DFT results

r2SCAN+rVV10 predicts that a-Ge₄₅As₆Se₄₉ (remark: a learned potential made the glass) has an average As Born effective charge Z* of -0.28 e, an average Ge Born effective charge Z* of 2.02 e and an average Se Born effective charge Z* of -1.80 e.
r2SCAN+rVV10 predicts that amorphous Zn48Ge30Ga12W10 oxide (remark: a learned potential made the glass) has an average Ga Born effective charge Z* of 2.94 e, an average Ge Born effective charge Z* of 3.37 e, an average O Born effective charge Z* of -1.88 e, an average W Born effective charge Z* of 4.96 e and an average Zn Born effective charge Z* of 2.22 e.
r2SCAN+rVV10 predicts that a-(TiO₂)₀.₇₈(Y₂O₃)₀.₂₂ (remark: a learned potential made the glass) has an average O Born effective charge Z* of -2.52 e, an average Ti Born effective charge Z* of 4.88 e and an average Y Born effective charge Z* of 4.07 e.
r2SCAN+rVV10 predicts that a-(ZrO₂)₀.₆₇₅(Al₂O₃)₀.₂₄₅(La₂O₃)₀.₀₇₉ (remark: a learned potential made the glass) has an average Al Born effective charge Z* of 2.91 e, an average La Born effective charge Z* of 4.17 e, an average O Born effective charge Z* of -2.33 e and an average Zr Born effective charge Z* of 4.91 e.
r2SCAN+rVV10 gives a-(SnO₂)₀.₅₁(ZnO)₀.₄₉ (remark: a learned potential made the glass) an average O Born effective charge Z* of -2.07 e, an average Sn Born effective charge Z* of 4.02 e and an average Zn Born effective charge Z* of 2.19 e.
r2SCAN+rVV10 gives a-(ZrO₂)₀.₅₅(TiO₂)₀.₄₅ (remark: a learned potential made the glass) an average O Born effective charge Z* of -2.59 e, an average Ti Born effective charge Z* of 4.98 e and an average Zr Born effective charge Z* of 5.36 e.
r2SCAN+rVV10 gives a-(HfO₂)₀.₈₆₄(Y₂O₃)₀.₁₀₂(La₂O₃)₀.₀₃₄ (remark: a learned potential made the glass) an average Hf Born effective charge Z* of 4.96 e, an average La Born effective charge Z* of 4.32 e, an average O Born effective charge Z* of -2.52 e and an average Y Born effective charge Z* of 3.94 e.
r2SCAN+rVV10 gives a-(ZrO₂)₀.₈₇(Nb₂O₅)₀.₁₃ (remark: a learned potential made the glass) an average Nb Born effective charge Z* of 5.93 e, an average O Born effective charge Z* of -2.58 e and an average Zr Born effective charge Z* of 5.30 e.
r2SCAN+rVV10 predicts that amorphous 63.3In₂O₃-13SnO₂-23.7ZnO (mol%) (remark: a learned potential made the glass) has an average In Born effective charge Z* of 3.27 e, an average O Born effective charge Z* of -2.16 e, an average Sn Born effective charge Z* of 4.03 e and an average Zn Born effective charge Z* of 2.16 e.
r2SCAN+rVV10 gives a-Hf₀.₆₂Si₀.₃₈O₁.₂₈₆N₀.₄₇₆ (remark: a learned potential made the glass) an average Hf Born effective charge Z* of 4.72 e, an average N Born effective charge Z* of -2.68 e, an average O Born effective charge Z* of -2.30 e and an average Si Born effective charge Z* of 3.45 e.
r2SCAN+rVV10 gives amorphous Nb39La37Ti24 oxide (remark: a learned potential made the glass) an average La Born effective charge Z* of 4.45 e, an average Nb Born effective charge Z* of 5.74 e, an average O Born effective charge Z* of -2.50 e and an average Ti Born effective charge Z* of 4.72 e.
r2SCAN+rVV10 predicts that a-Hf₀.₅₈Al₀.₄₂O₀.₉₉N₀.₅₃₃ (remark: a learned potential made the glass) has an average Al Born effective charge Z* of 2.89 e, an average Hf Born effective charge Z* of 4.66 e, an average N Born effective charge Z* of -2.89 e and an average O Born effective charge Z* of -2.39 e.
r2SCAN+rVV10 predicts that a-(HfO₂)₀.₆₉₃(Al₂O₃)₀.₂₅₅(Nb₂O₅)₀.₀₅₂ (remark: a learned potential made the glass) has an average Al Born effective charge Z* of 3.02 e, an average Hf Born effective charge Z* of 4.85 e, an average Nb Born effective charge Z* of 5.38 e and an average O Born effective charge Z* of -2.26 e.
r2SCAN+rVV10 predicts that a-(HfO₂)₀.₅(SiO₂)₀.₂₄(BaO)₀.₁₅(TiO₂)₀.₁₁ (remark: a learned potential made the glass) has an average Ba Born effective charge Z* of 2.81 e, an average Hf Born effective charge Z* of 4.74 e, an average O Born effective charge Z* of -2.21 e, an average Si Born effective charge Z* of 3.45 e and an average Ti Born effective charge Z* of 4.38 e.
r2SCAN+rVV10 predicts that amorphous Ge60Bi34Si6 oxide (remark: a learned potential made the glass) has an average Bi Born effective charge Z* of 3.91 e, an average Ge Born effective charge Z* of 3.52 e, an average O Born effective charge Z* of -1.98 e and an average Si Born effective charge Z* of 3.43 e.
r2SCAN+rVV10 gives a-(SnO₂)₀.₇₀₁(In₂O₃)₀.₂₉₉ (remark: a learned potential made the glass) an average In Born effective charge Z* of 3.34 e, an average O Born effective charge Z* of -2.11 e and an average Sn Born effective charge Z* of 4.07 e.
r2SCAN+rVV10 gives an amorphous solid of 26.0% H, 37.7% N, 36.4% Si by atoms, at 2.3 g/cm³ (remark: a learned potential made the glass) an average H Born effective charge Z* of -0.43 e, an average N Born effective charge Z* of -2.41 e and an average Si Born effective charge Z* of 2.78 e.
r2SCAN+rVV10 gives amorphous Zr33Ti30Hf23Al14 oxide (remark: a learned potential made the glass) an average Al Born effective charge Z* of 3.11 e, an average Hf Born effective charge Z* of 5.09 e, an average O Born effective charge Z* of -2.47 e, an average Ti Born effective charge Z* of 4.74 e and an average Zr Born effective charge Z* of 5.23 e.
r2SCAN+rVV10 predicts that a-Zr₀.₇₉La₀.₂₁O₁.₅₉₉N₀.₁₉₈ (remark: a learned potential made the glass) has an average La Born effective charge Z* of 4.36 e, an average N Born effective charge Z* of -3.26 e, an average O Born effective charge Z* of -2.66 e and an average Zr Born effective charge Z* of 5.04 e.
r2SCAN+rVV10 predicts that amorphous Si62B38 oxynitride with 62% N (remark: a learned potential made the glass) has an average B Born effective charge Z* of 2.04 e, an average N Born effective charge Z* of -2.13 e, an average O Born effective charge Z* of -1.84 e and an average Si Born effective charge Z* of 3.26 e.
r2SCAN+rVV10 predicts that amorphous As35Te53S12 (remark: a learned potential made the glass) has an average As Born effective charge Z* of 1.35 e, an average S Born effective charge Z* of -1.64 e and an average Te Born effective charge Z* of -0.44 e.
r2SCAN+rVV10 predicts that a-Hf₀.₆₇Y₀.₁₉Zr₀.₁₄O₀.₈₁₈N₀.₇₂₅ (remark: a learned potential made the glass) has an average Hf Born effective charge Z* of 4.74 e, an average N Born effective charge Z* of -3.29 e, an average O Born effective charge Z* of -2.70 e, an average Y Born effective charge Z* of 3.91 e and an average Zr Born effective charge Z* of 4.86 e.
r2SCAN+rVV10 gives a-Si₀.₅₆B₀.₄₄O₁.₂₅₁N₀.₃₅₃ (remark: a learned potential made the glass) an average B Born effective charge Z* of 2.12 e, an average N Born effective charge Z* of -1.90 e, an average O Born effective charge Z* of -1.66 e and an average Si Born effective charge Z* of 3.22 e.
r2SCAN+rVV10 gives amorphous Si91Mg9 oxynitride with 82% N (remark: a learned potential made the glass) an average Mg Born effective charge Z* of 2.13 e, an average N Born effective charge Z* of -2.39 e, an average O Born effective charge Z* of -2.01 e and an average Si Born effective charge Z* of 3.23 e.